Computed values

[r²SCAN+rVV10] Cs3Zr7BCl20 (R-3c, No. 167): density = 3.64 g/cm^3, decomposition energy (negative if stable) = 1 meV atom⁻¹, atomisation energy per atom = 4.71 eV per atom
[r2SCAN meta-GGA] Nb11RuSi24 (C2, No. 5): total magnetic moment per atom = 0.00 Bohr magnetons per atom
[a learned potential, on slabs that it relaxed and DFT didn't] Ru2ZnSi (Fm-3m, No. 225): ⟨γ⟩_Wulff (MLIP-relaxed slabs, not DFT-relaxed) = 2.43 J/m², relative area of the predominant {hkl} family on the equilibrium crystal shape (ECS), from MLIP-optimized slabs without DFT reoptimization = 71 %, equilibrium morphology flatness from MLFF-optimised slabs without DFT re-optimisation = 1, elongation of the Wulff construction from slabs optimized with a machine learning interatomic potential but not with DFT = 1, ECS sphericity from MLFF-relaxed slabs without DFT relaxation = 0.95
[a search for hops corrected in HSE06 (with a learned potential, which alone relaxed some or all structures)] ordered Ga0.5Al1.5O3 (R3, No. 146), ion: Cu, by: interstitial, directions: 1: HSE06 diffusion barrier for interstitial copper along the most favourable path = 1.26 eV
[r²SCAN+U+rVV10] Cu2Si2O5 (I2_12_12_1, No. 24): formation energy per atom = -2.15 eV per atom
[a learned potential, harmonic, on a structure that the potential relaxed and DFT didn't] LiBaAl3N4 (P4_2/m, No. 84): frequency of the softest zone-centre optic mode with a machine-learning interatomic potential (negative when imaginary) = 72 1/cm, highest Γ-point phonon frequency without LO-TO splitting (machine-learning potential) = 786 1/cm, lowest vibrational wavenumber among modes that double the unit cell (machine-learned force field, negative when imaginary) = 62 1/cm, largest imaginary phonon frequency from a machine-learning potential (given as negative, 0 if none) = 0 1/cm, maximum phonon frequency (machine-learning potential) = 855 1/cm, first moment of the normalised phonon DOS from a machine-learned potential = 435 1/cm
[r²SCAN+rVV10] Rb3Ga6Ge7As4 (F-43m, No. 216): total magnetic moment per atom = 0.00 Bohr magnetons per atom
[r2SCAN meta-GGA] TmNb3MoS8 (0001) (P6_3/mmc, No. 194) (remark: 4f levels left out): ionization potential = 2.86 eV
[DFT (PBEsol)] TaRh4In3 (Pmmn): density = 12.11 g/cm^3, DOS at the Fermi level = 0.38 per eV per atom
[derived from HSE06, and from the study of doping limits (r²SCAN, against HSE06's band edges)] ZnGa2GeP4 (I-42m): energy span from the hole-doping limit to the electron-doping limit = 1.13 eV
[r2SCAN meta-GGA] Al2B7C8N3 (Amm2, No. 38): density = 2.06 g/cm^3, atomisation energy per atom = 6.61 eV per atom
[r²SCAN+rVV10] CoZn3 (001) (I4/mmm, No. 139): work function = 4.23 eV
[r2SCAN meta-GGA] BaAcCu4 (113) (C2/m, No. 12): surface energy = 0.72 J/m²
[DD-r²SCANH with spin-orbit coupling] chalcopyrite lithium gallium telluride: computed band-gap energy = 2.57 eV [expt.: band gap 2.41 eV (chalcopyrite, single crystal, 298 K)]
[DD-r²SCANH with spin-orbit coupling] magnesium indium selenide (Fd-3m, No. 227): smallest vertical gap relative to the band gap Eg, both from DD-r2SCANH = 0.00 eV
[r2SCAN meta-GGA] ThRu3 (Cmcm, No. 63): total magnetic moment per atom = 0.00 Bohr magnetons per atom
[r2SCAN meta-GGA] Sr15LaCr15TaO64 (P-4, No. 81): volume = 13.9 Å3/atom
[r2SCAN meta-GGA] CsNb3O6 (0001) (R-3, No. 148) (remark: may be polar): surface energy = 0.63 J/m²
[r2SCAN meta-GGA] Hf5Ta3N12 (110) (I2_13, No. 199): surface energy = 1.34 J/m²
[r2SCAN meta-GGA] LiSn4Se8 (F-43m, No. 216): shear modulus μ = 18 GPa, Young modulus = 46 GPa
[a learned potential, on a structure that the potential relaxed and DFT didn't] HfTi3W2C5N (P6_3mc, No. 186): V_MLIP (MLIP-relaxed geometry, not DFT-relaxed) = 10.33 Å3/atom, E_f (MLIP energy and geometry, not DFT-relaxed) = -0.834 eV per atom, ML-potential decomposition energy (negative if stable, structure relaxed by the potential and not by DFT) = 48 meV atom⁻¹
[r2SCAN meta-GGA] Co3Ge4 (C2/m, No. 12): maximum on-site magnetic moment = 1.36 μ_B, saturation magnetic polarisation Js = 0.00 T, absolute value of the spin polarization at EF = 0.00 %, ferromagnetic stabilization energy relative to the lowest competing magnetic order = -31 meV per magnetic atom
[HSE06 hybrid DFT] KCuO (I4_1/acd, No. 142): total magnetic moment per atom = 0.00 Bohr magnetons per atom
[HSEsol] β-strontium cyanamide: formation energy per atom = -0.91 eV per atom [expt.: SrCN2 (phase not stated): formation enthalpy -72.5 kcal/mol, or -0.786 eV/atom (298 K)]